Computed values

| compound | system | functional | remark | result |
|---|---|---|---|---|
| surface reaction MoCl5_ads → MoCl4_ads + Cl_ads on Mo(110) with 10.7 × 10¹⁴ cm⁻² of preadsorbed Si | slab area 1.12 × 10⁻¹⁴ cm² per cell | rev-vdW-DF2 | this method missed its lab check on clean surfaces' barriers; an adsorbed state may be short-lived; it may split as it lands; no saddle, as the path falls straight to the products | energy of the highest point on the proposed path relative to the adsorbed reactant 0.22 eV |
| reaction Al(Me-amd)(CH3)2* → Al(CH3)2* + Me-amd* on Al/Cu-terminated η2-CuAl(001) (axes b < c < a) | Me-amd: N,N'-dimethylacetamidinate | optB88-vdW//rev-vdW-DF2 | the same calculation in rev-vdW-DF2 missed its lab check; no saddle was found on the path | energy of the highest point on the proposed path relative to the adsorbed reactant 0.42 eV; highest energy on the proposed pathway, relative to the vapour-phase reactant -1.70 eV |